At the r2SCAN meta-GGA level, the calcium titanium oxide Ca2Ti5O12 (C2/m) shows a formation energy per atom of -3.34 eV/atom.
At the r2SCAN meta-GGA level, RhAsSe (Pca21) shows a bulk modulus B of 142 GPa.
According to r2SCAN meta-GGA, the Gd-Au-Cd compound GdAu6Cd (Fm-3m) has a total magnetic moment per atom of 0.00 μ_B/atom.
According to r2SCAN meta-GGA, MnRhIrSi (F-43m) has a largest atomic magnetic moment of 3.78 Bohr magnetons, a magnetization of 1.10 T, an absolute spin polarisation at the Fermi level of 100 % and a min(E_non-FM) − EFM of 172.3 meV per magnetic atom.
At the r2SCAN meta-GGA level, cryolite-type Na3CuF6 (P21/c) shows a computed lowest direct bandgap of 2.73 eV.
According to r2SCAN with spin-orbit coupling in second variation, TaMnSi (Pnma) has an orbital magnetic moment of the most magnetic atom (r2SCAN) of 0.065 Bohr magnetons.
At the r2SCAN, from the Fermi surface level, Co2AlSi2 (P3m1) shows a mean intraband plasma frequency of 4.58 eV.
According to r2SCAN meta-GGA, the titanium vanadium hydride TiV2H (P4/nmm) has a volume of 11.7 Å^3/atom.
According to HSE06 hybrid DFT, Cs2ThUSe6 (Fm-3m) has a computed VBM–CBM gap of 1.05 eV.
According to r2SCAN meta-GGA, NaRh6Sn4 (P-6m2) has a formation energy per atom of -0.36 eV/atom.
According to r2SCAN+rVV10, LiV2F6 (P42/mnm) has a total magnetic moment per atom of 0.56 μ_B/atom.
According to r2SCAN meta-GGA, zircon-type LuVO4 has a total magnetic moment per atom of 0.00 μ_B/atom.